Computed values

At the r²SCAN level, an In atom (bonded to 5 O; 2.84 Å from the defect) at interstitial H (charge -1; as a hydroxyl; nearest metals In at 2.6 Å, In at 2.7 Å, In at 2.7 Å, In at 2.8 Å and In at 2.9 Å) in amorphous In2O3 (remark: such values missed their lab check, which had only other elements; a learned potential made the glass; it may ionize in a larger cell; metals trap two of the electrons, and in HSE06 such forms are almost never as stable as charge +1) shows a quadrupole coupling constant C_Q of ¹¹⁵In of 165 MHz and an asymmetry parameter η of the electric field gradient tensor of 0.37. According to HSE06 on r2SCAN geometries, an In atom (bonded to 6 O; 3.90 Å from the defect) at an O vacancy holding one H (charge +1; as H on metal; the missing O was bonded to 1 In, 1 Ga and 1 Zn; nearest metals In at 1.7 Å, Ga at 2.1 Å, Zn at 2.2 Å, Zn at 2.8 Å and Ga at 3.0 Å) in amorphous InGaZnO4 generated with a cooling rate of 3 K/ps (remark: such values missed their lab check, which had only other elements; a learned potential made the glass) has a quadrupole coupling constant C_Q of ¹¹⁵In of 171 MHz. According to LAK on r2SCAN geometries, an In atom (bonded to 6 O; to 5 O without the defect; 3.37 Å from the defect) at an O vacancy (charge +2; the missing O was bonded to 3 In; nearest metals In at 2.3 Å, In at 2.3 Å, In at 2.5 Å, In at 3.1 Å and In at 3.2 Å) in non-crystalline In–Ga–Zn oxide with [In]:[Ga]:[Zn] = 10:1:1 (remark: such values missed their lab check, which had only other elements; a learned potential made the glass) has a quadrupole coupling constant C_Q of ¹¹⁵In of 92 MHz. According to HSE06 on r2SCAN geometries, an In atom (bonded to 4 O and 1 H; to 5 O without the defect; 1.87 Å from the defect) at an O vacancy holding one H (charge -1; as H on metal; the missing O was bonded to 4 In; nearest metals In at 1.9 Å, In at 2.0 Å, In at 2.3 Å, In at 2.3 Å and Ga at 3.5 Å) in amorphous In-Ga-Zn oxide (In:Ga:Zn = 3:1:2) (remark: such values missed their lab check, which had only other elements; a learned potential made the glass; metals trap two of the electrons, and in HSE06 such forms are almost never as stable as charge +1) has a quadrupole coupling constant C_Q of ¹¹⁵In of -101 MHz. According to LAK on r2SCAN geometries, an In atom (bonded to 5 O; 3.93 Å from the defect) at an O vacancy holding one H (charge +1; as H on metal; the missing O was bonded to 1 In, 1 Ga and 2 Zn; nearest metals Ga at 1.7 Å, Zn at 2.1 Å, In at 2.5 Å, Zn at 2.8 Å and Zn at 3.5 Å) in non-crystalline In–Ga–Zn oxide with [In]:[Ga]:[Zn] = 4:2:3 (remark: such values missed their lab check, which had only other elements; a learned potential made the glass) has a quadrupole coupling constant C_Q of ¹¹⁵In of -220 MHz. At the HSE06 on r2SCAN geometries level, an In atom (bonded to 6 O; 3.91 Å from the defect) at an O vacancy (charge 0; the missing O was bonded to 2 In and 2 Ga; nearest metals Ga at 1.8 Å, In at 1.9 Å, Ga at 2.2 Å, In at 2.7 Å and Ga at 3.3 Å) in amorphous ternary oxide containing indium and gallium in a mole ratio of 3 to 1 (remark: such values missed their lab check, which had only other elements; a learned potential made the glass; it may ionize in a larger cell) shows a quadrupole coupling constant C_Q of ¹¹⁵In of 335 MHz. According to r2SCAN with semicore states, an In atom (bonded to 5 O at 2.07 to 2.27 Å) in amorphous In-Zn oxide (In:Zn = 1:1) (defect-free, quenched sample 1) (remark: such values missed their lab check, which had only other elements; a learned potential made the glass) has a quadrupole coupling constant C_Q of ¹¹⁵In of 427 MHz.